formula; space group; case; functional; remark; result
CSi₇Sn₄; Pm; -; DFT (r2SCAN); -; "lattice parameter a 6.970 Å; b-axis length 3.976 Å; c 9.701 Å; mass per unit volume 4.222 g/cm³; mean distance to the closest neighbouring atom 2.320 Å; conventional-cell β 90.62 deg"
HgMg₃Se₃Te; Imm2; -; SCAN; doubtful: it includes the strain energy of another functional's geometry; ΔE relative to the R3m configuration 3.673 meV per atom
AlLu₃O₆; Cmc2₁; (100)-plane biaxial strain: +3.6%; DFT (PBEsol); -; electron effective mass m* 0.35 m0
Cu₂Te₄TiZn; Aem2; -; DFT (PBEsol); -; "electronic density of states near the Fermi level (within about 0.4 eV) 0.543 states/eV per atom; spin polarisation in the vicinity of the Fermi level 17.52 %; largest on-site spin moment 0.176 μ_B"